Simulation summary

PBEsol ΔSCF on r²SCAN+rVV10 geometries gives a surface Al atom (bonded to 3 N, and to F of the adsorbate; level with the adsorbate-free surface's top heavy atom; one of 2 alike) beside reacted XeF2 (split into Xe (on Al) and 2 × F (on Al)) on clean AlN(10$\bar{1}$0) (coverage 1.08 per nm²) (remark: its lab check passed, but had no case like this; other products may be lower; less sure, as electrons probably drifted into a level that the hole pulls down) a ΔBE(Al 2p3/2) vs. the substrate peak of 0.29 eV.
PBEsol ΔSCF on r²SCAN+rVV10 geometries predicts that a surface Al atom (bonded to 4 O; 3.0 Å below the adsorbate-free surface's top heavy atom) beside reacted ZrCp(NMe2)3 (turned into C11H24N3Zr (with H from the slab, on O)) on a-Al$_{2}$O$_{3}$ (7.2 OH/nm²) (coverage 0.45 per nm²) (remark: its lab check passed, but had no case like this; one small patch, and a learned potential made the glass; the surface is metastable, as it has a lower form; other products may be lower) has a ΔBE(Al 2p3/2) vs. the substrate peak of 0.22 eV.